1. isolated neutral Cu–Cu atom pair, energetically most favorable electronic state identified: scalar-relativistic r2SCAN energy of the second-lowest electron configuration found relative to the lowest at r = 0.25 Å 0.41 eV, energy of the second-lowest electron configuration found relative to the lowest at r = 0.7 Å 0.41 eV, energy of the second-lowest electron configuration found relative to the lowest at r = 0.8 Å 0.91 eV, energy of the second-lowest electron configuration found relative to the lowest at r = 0.9 Å 0.58 eV, energy of the second-lowest electron configuration found relative to the lowest at r = 1 Å 0.06 eV, energy of the second-lowest electron configuration found relative to the lowest at r = 1.1 Å 0.12 eV
2. gaseous MgCp(SiMe3): PBE0-D3(BJ) molecular dipole moment 0.53 D, ε_HOMO -6.08 eV, calculated energy difference between the LUMO and the HOMO 5.73 eV, ZPE 511.6 kJ mol⁻¹, S° at T = 298 K 489 J/(mol K), ω of the strongest IR band (harmonic) 800 cm^-1